DFT results

Within r²SCAN+rVV10, TmSb (space group Fm-3m) (remark: doubtful: the average over energy may be far from the value at the Fermi level itself, and can even change the other way) is found to have a density of states within about 0.2 eV of the Fermi level of 2.561 states/eV per atom. CdFeO2 (space group P4/mmm) was studied in LAK, where its density of states within about 0.2 eV of the Fermi level equals 0.833 states/eV per atom, its mean Fermi velocity equals 1.463 10⁵ m/s, its spin polarisation near the Fermi level equals -98.23 % and its largest spin moment on one atom equals 3.717 μB. Within optB88-vdW, rutile NbO2 (at 6 GPa) is found to have a density of states within about 0.2 eV of the Fermi level of 0.466 states/eV per atom. CoCu (space group Cmmm) was studied in PBE, where its density of states within about 0.2 eV of the Fermi level equals 0.963 states/eV per atom, its mean Fermi velocity equals 3.272 10⁵ m/s, its spin polarisation near the Fermi level equals -65.43 % and its largest spin moment on one atom equals 1.637 μB. Within PBEsol, NdAu2Sn2 (space group I4/mmm) is found to have a density of states within about 0.2 eV of the Fermi level of 1.446 states/eV per atom, a spin polarisation near the Fermi level of 77.48 % and a largest spin moment on one atom of 3.209 μB. Within LDA, CuGeO2 (space group P4/nmm) is found to have a density of states within about 0.2 eV of the Fermi level of 0.277 states/eV per atom. Within r2SCAN, Li2MgSnGe2 (space group R3m) is found to have a density of states within about 0.2 eV of the Fermi level of 0.118 states/eV per atom. Within LDA, Ti4C3N (space group Pm-3m) is found to have a density of states within about 0.2 eV of the Fermi level of 0.229 states/eV per atom.